Computed values

formula & symmetry & theory & remark & result \\
\hline
Ni2CrS4 & Imma & DFT (r2SCAN) & - & plasma frequency 2.30 eV; Fermi-surface rms average of vF 3.02 ×10⁵ m/s; ρλ 31.6 ×10⁻¹⁶ Ω m²; minimum plasma energy ħω_p 2.04 eV; ωp,max 2.46 eV; ρ × λ (best axis) 27.0 ×10⁻¹⁶ Ω m² \\
tetragonal In8Sr & No. 139 & DFT (r2SCAN) & metallic, and in good metals electrons carry most of the heat & K/G 5.95; longitudinal elastic wave velocity (vl) 2.63 km/s; shear wave velocity 0.97 km/s; mean acoustic wave velocity 1.11 km/s; T_Debye 109 K; κ_min 0.28 W m-1 K-1 \\
orthorhombic OsYB4 & No. 55 & DFT (r2SCAN) & - & distance between nearest boron atoms 1.71 Å; shortest Os–B distance 2.25 Å; shortest Y–B distance 2.65 Å \\
tetragonal Sn2Cu2Sr & No. 139 & DFT (r2SCAN) & - & D(EF) with spin-orbit interaction 0.31 per eV per atom \\
orthorhombic Nb3SiC & No. 63 & DFT (r2SCAN) & - & average Nb Bader charge 1.07 e; average Si Bader charge -1.35 e; average C Bader charge -1.86 e \\
hexagonal BiNa4K2Sb & No. 187 & r²SCAN+rVV10 shifted to the HSE06 gap & - & long-wavelength refractive index 3.01; electronic dielectric constant 9.05; refractive index at 589 nm 3.92; long-wavelength refractive-index anisotropy 0.234; birefringence at a wavelength of 589 nm 1.874; threshold energy for direct absorption of 1 per micrometer 0.57 eV \\
monoclinic NpNa2N3 & No. 12 & DFT (r2SCAN) & - & formation enthalpy -0.76 eV atom⁻¹ \\
tetragonal AuSr2Ba2 & No. 123 & DFT (r2SCAN) & metallic, and in good metals electrons carry most of the heat & K/G 1.95; longitudinal elastic wave velocity (vl) 2.63 km/s; shear wave velocity 1.45 km/s; mean acoustic wave velocity 1.62 km/s; T_Debye 130 K; κ_min 0.22 W m-1 K-1 \\
Y6SnBi2Te3 & C2/m & r²SCAN+rVV10 & - & worst-axis resistivity scaling figure of merit ρ0 × λ 27.2 ×10⁻¹⁶ Ω m² \\
monoclinic RhN3H9Cl3 & No. 11 & r²SCAN+rVV10 & - & average Rh Bader charge 1.11 e; average N Bader charge -1.08 e; average H Bader charge 0.44 e; average Cl Bader charge -0.61 e \\
triclinic SnUIn2Br8 & No. 2 & r²SCAN+U & - & effective density of states for holes at T = 300 K 1.3e+20 cm^-3; ΔE to next VB (same spin) 0.16 eV; magnitude of the VBM offset between spin channels 0.01 eV \\
monoclinic Ca5GeSe6 & No. 12 & r²SCAN+rVV10 & - & CBM effective mass 0.42 m₀ \\
RbBa3SbO6 & R-3c & r²SCAN+SOC & - & magnitude of the valence-band spin splitting 0.00 meV; coefficient α of the SOC-induced valence-band spin splitting 0.00 eV Å; conduction-band spin splitting 0.00 meV; coefficient α of the linear-in-k spin splitting in the conduction band 0.00 eV Å \\
Ca8Pd2Zn & Cm & DFT (r2SCAN) & - & atomic volume 31.6 Å³ per atom \\
orthorhombic In3BF6 & No. 63 & r²SCAN+rVV10 shifted to the HSE06 gap & - & refractive index at 589 nm for light polarized along a 2.14; refractive index n along [010] at λ = 589 nm 1.87; RI at 589 nm (along c) 2.32 \\
Rb2NaHgF6 & I4/m & DFT (r2SCAN) & - & ΔE to next VB (same spin) 0.80 eV; magnitude of the VBM offset between spin channels 0.22 eV \\
rhombohedral Cu2TlKCl6 & No. 148 & r²SCAN+rVV10 & - & CBM effective mass 0.38 m₀ \\
monoclinic PtFeSb4 & No. 10 & DFT (r2SCAN) & - & incompressibility 92 GPa \\
orthorhombic Zn5Ir2Ca & No. 71 & DFT (r2SCAN) & - & σ_abs/V for a small spherical nanoparticle in water at λ = 400–700 nm 20 μm²/μm³; σ_abs/V for a small spherical nanoparticle in water at λ = 700–1350 nm 6.6 μm²/μm³ \\
La2Y3Au2 & C2/m & DFT (r2SCAN) & metallic, and in good metals electrons carry most of the heat & K/G 2.42; longitudinal elastic wave velocity (vl) 3.24 km/s; shear wave velocity 1.68 km/s; mean acoustic wave velocity 1.88 km/s; T_Debye 180 K; κ_min 0.38 W m-1 K-1 \\
tetragonal PuBaRb2F8 & No. 119 & DFT (r2SCAN) & - & atomic volume 18.7 Å³ per atom \\
Y6IrTe5 & C2/m & r²SCAN+rVV10 & - & shortest Y–Ir distance 2.72 Å; shortest Y–Te distance 3.10 Å \\
monoclinic MnY3Te & No. 11 & r²SCAN+rVV10 & - & atomic volume 27.1 Å³ per atom \\
In3TeSe3 & R-3 & r²SCAN+rVV10 & - & avg. Bader vol. (In) 22.5 Å3; avg. Bader vol. (Te) 37.0 Å3; avg. Bader vol. (Se) 33.8 Å3 \\